First-principles data

According to rev-vdW-DF2, Mo(cyclo[CCHCHCHCH])Cp adsorbed on Si-terminated hexagonal MoSi2(10-11) (remark: this method missed its lab check) has an E_form (ref. Mo(s), CH4(g), H2(g)) of 9.80 eV. According to rev-vdW-DF2, CH3CNHC adsorbed on Ru(0001) (remark: this method missed its lab check) has a formation energy taking CH4(g), NH3(g) and H2(g) as reference states of 2.88 eV. At the HISS level, O vacancy near the amorphous SiO2/amorphous InGaZnO4 interface (model 2) (with the Fermi level at the a-InGaZnO4 VBM and O2 molecules as reference state, 5.7 Å into a-SiO2 from interface 2, 2 silicon neighbors) (remark: one site in one model; not checked against measurements) shows a formation energy, charge state +2 of 0.00 eV and a formation energy, charge state 0 of 6.15 eV. According to HSE, N-doped amorphous In-Zn-O (one N_O, In:Zn = 1:3) (O site, host d(O–Zn) = 1.92, 1.96, 1.99, 2.02 Å, EF = E_CBM, μ = ½E(N2) and ½E(O2)) (remark: a learned potential made the glass; not checked against measurements, and a related check on crystals missed; a single hole may be bound too weakly; one site in one model) has a formation energy of the defect in the 0 charge state of 4.70 eV. At the DD-PBE0 level, one Cl atom replacing one O atom in amorphous In-Ga-Zn oxide (In:Ga:Zn atomic ratio 3:2:1) (O site originally coordinated by Ga (1.84 Å) and two In (2.08, 2.11 Å), EF at the CBM, referenced to ½Cl2 and ½O2) (remark: a learned potential made the glass; not checked against measurements; one site in one model) shows a formation energy of the defect in the +1 charge state of 2.19 eV. According to r²SCAN, H interstitial near the amorphous HfO2/amorphous Al2O3 interface (1.4 Å from interface 2 in a-Al2O3, bonded to 1 O for q = +1 and to 2 Hf for q = -1, EF at the VBM of a-HfO2, relative to H2 molecules) (remark: one site in one model; not checked against measurements) has a formation energy, charge state +1 of -1.91 eV. At the HSE06 (relaxed in HSE06) level, F interstitial in amorphous In-Ga-Zn-O (In:Ga:Zn = 1:4:1) (fluoride site at q = -1, F–Ga bond lengths 1.91 and 2.09 Å, Fermi level at the CBM, referenced to ½F2) (remark: a learned potential made the glass; not checked against measurements; one site in one model) shows a formation energy of the defect in the -1 charge state of -3.51 eV. According to optB88-vdW//rev-vdW-DF2, Rh(Me-amd) adsorbed on Rh(111) (Me-amd: N,N'-dimethylacetamidinate) (remark: the same calculation in rev-vdW-DF2 missed its lab check) has an energy of formation from Rh(s), CH4(g), NH3(g) and H2(g) of 4.28 eV. According to HISS, interstitial H near the interface of Al2O3 on GaN(0001) (0.6 Å into the amorphous Al2O3 from interface 1, the Ga face, (0001), of GaN against Al2O3, bonded to 1 O at charge +1, bonded to 1 Al at charge -1, Fermi level at the VBM of GaN, against H2 molecules) (remark: one site in one model; not checked against measurements) has a formation energy, charge state 0 of 2.82 eV. At the r2SCAN+rVV10//rev-vdW-DF2 level, PF adspecies on the Si termination of NiSi2(111) (remark: the same calculation in rev-vdW-DF2 missed its lab check) shows a formation energy taking HF(g), PH3(g) and H2(g) as reference states of -0.52 eV. At the DD-PBE0 level, an O vacancy occupied by a single H atom in amorphous In-Sn-Zn-O (In:Sn:Zn = 3:1:2) (site average, EF at the conduction-band edge, referenced to ½O2 and ½H2) (remark: a learned potential made the glass; not checked against measurements; some of its traps are shallow in r2SCAN, and may ionise in a larger cell) shows a formation energy of the defect in the -1 charge state of 4.32 eV. According to r²SCAN, fluorine interstitial (F_i) in low-density amorphous InGaZnO4, density 5.53 g/cc (fluoride site at q = -1, bond lengths F–Zn 1.97 and 2.38 Å, F–In 2.29 Å, EF at the CBM, referenced to ½F2) (remark: a learned potential made the glass; not checked against measurements; one site in one model) has a formation energy of the defect in the -1 charge state of -3.15 eV. According to RPBE//rev-vdW-DF2, atomic C adsorbed on N-terminated ε-TaN(10-11) (remark: the same calculation in rev-vdW-DF2 missed its lab check) has a ΔEf [CH4(g)/H2(g) reference] of 1.99 eV. According to DD-PBE0, O interstitial in amorphous Ga-Zn-O (Ga:Zn = 5:1) (at a site where it rests at charge 0 as a peroxide ion, with O bonded to Ga at 1.90 Å, Ga at 2.23 Å, Zn at 2.36 Å, and O bonded to Ga at 1.96 Å, Ga at 2.08 Å, Fermi level at the conduction band minimum, against ½O2) (remark: a learned potential made the glass; not checked against measurements, and a related check on crystals missed; one site in one model) has a formation energy of the defect in the 0 charge state of 1.22 eV and a formation energy of the defect in the -2 charge state of -3.53 eV. According to r²SCAN, one F atom replacing one O atom in amorphous In-Ga-Zn oxide (In:Ga:Zn atomic ratio 2:3:1) (O site originally coordinated by two Ga (1.95, 2.12 Å) and two In (2.13, 2.30 Å), Fermi level at the CBM, relative to ½F2 and ½O2) (remark: a learned potential made the glass; not checked against measurements; one site in one model; in a larger cell the conduction band may take its electrons) has a formation energy of the defect in the -1 charge state of 0.26 eV. At the rev-vdW-DF2 level, CH3C(CH)N adspecies on the Si termination of CoSi2(111) (remark: this method missed its lab check) shows a formation energy taking CH4(g), NH3(g) and H2(g) as reference states of 2.74 eV.